DFT results

1. Y4Ga5Ge2 (P2/m): r2SCAN meta-GGA plasma energy ħω_p 3.82 eV, root mean square (RMS) electron velocity on the Fermi surface 5.18 ×10⁵ m/s, λ × ρ0 18.8 ×10⁻¹⁶ Ω m², minimum plasma frequency 3.58 eV, ħω_p (max) 4.12 eV, resistivity–mean free path product along the best axis 17.0 ×10⁻¹⁶ Ω m²
2. BaGeF (R-3m): r2SCAN meta-GGA plasma energy ħω_p 0.52 eV, root mean square (RMS) electron velocity on the Fermi surface 2.82 ×10⁵ m/s, λ × ρ0 683 ×10⁻¹⁶ Ω m², minimum plasma frequency 0.20 eV, ħω_p (max) 0.62 eV, resistivity–mean free path product along the best axis 530 ×10⁻¹⁶ Ω m²